Simulation summary

At the ωB97M-V/SMD//B3LYP-D4 level, aqueous-phase silicon–oxygen bond cleavage by HF2⁻ in hydrogen silsesquioxane modeled as the SiH(OSiH3)2–OSiH3 cluster (3 additional explicit H₂O, etchant at 1 mol L⁻¹, associative reaction path) (remark: this method missed its lab check) shows a reactant complex (RC) electronic energy relative to infinitely separated reactants of -26.6 kJ/mol, an electronic energy of formation of the first intermediate (adduct) from the isolated reactants of -38.7 kJ/mol, an electronic energy change from the isolated reactants to transition state 2 (2 transfers of hydrogen) of -16.1 kJ/mol, an electronic energy of the second intermediate (adduct) relative to the isolated reactants of -32.5 kJ/mol, an electronic energy of the third intermediate (an adduct) with respect to the isolated reactants of -31.4 kJ/mol and a ΔE(TS3, Si–O cleavage) relative to isolated reactants of -27.3 kJ/mol.

According to ωB97M-V/SMD//B3LYP-D4, the aqueous oxidation of the Si-Si bond of SiF3-SiF3 (a cluster model of silicon) by peracetic acid (3 additional explicit water molecules, 1 M etchant, stepwise oxidation) (remark: this method missed its lab check) has a reactant complex (RC) electronic energy relative to infinitely separated reactants of -58.4 kJ/mol, an electronic energy ΔE of the first TS (formation of the silicon-oxygen bond) with the isolated reactants as zero of -60.9 kJ/mol, an electronic energy of the first intermediate relative to the separated reactants (with the bond whole) of -77.6 kJ/mol, an electronic energy of the second transition state (formation of the Si–O bond) with respect to the isolated reactants of -60.5 kJ/mol, an electronic energy of the second intermediate relative to the separated reactants (with the bond whole) of -77.8 kJ/mol and an E_elec(TS3, H transfer) − ΣE_elec(isolated reactants) of -76.9 kJ/mol.